[LAK on r2SCAN geometries] GaAlAs2 (P-4m2) with S on 1.56% of the As sites (3.4×10²⁰ cm⁻³), ordered alloy, periodic array of neutral dopants, at the undoped r2SCAN lattice, no spin-orbit coupling (remark: the same calculation in HSE06 missed its lab check): Burstein–Moss shift ΔEBM (undoped host, rigid bands, same electron concentration) = 0.184 eV, electron optical mass (pristine host, rigid-band model, same carrier concentration) = 0.311 m_0, unscreened plasma energy Ep for an equal density of conduction electrons in the frozen band structure of the undoped crystal = 1.23 eV
[r2SCAN] heavily mercury-doped InAs (F-43m, 1.1×10²¹ dopant atoms/cm³ on 6.25% of the indium sites), periodic array of neutral dopants, at the undoped r2SCAN+rVV10 lattice, no spin-orbit coupling (remark: the same calculation in HSE06 missed its lab check): BM shift (undoped host, RBA, same hole density p) = 0.555 eV, optical mass m_opt of the pristine host in the rigid-band approximation (RBA) at equivalent hole doping = 0.499 m_0, unscreened plasma frequency ħω_p (rigid-band model of the undoped host, same hole density) = 1.75 eV
[LAK on r2SCAN geometries] ZnO (P63mc) at a doping level of 2.6×10²¹ cm⁻³ (6.25% substitution of Zn by Bi), periodic array of neutral dopants, at the undoped r2SCAN lattice, no spin-orbit coupling (remark: the same calculation in HSE06 missed its lab check): Burstein–Moss shift ΔEBM (undoped host, rigid bands, same electron concentration) = 1.965 eV, electron optical mass (pristine host, rigid-band model, same carrier concentration) = 0.579 m_0, unscreened plasma energy Ep for an equal density of conduction electrons in the frozen band structure of the undoped crystal = 2.51 eV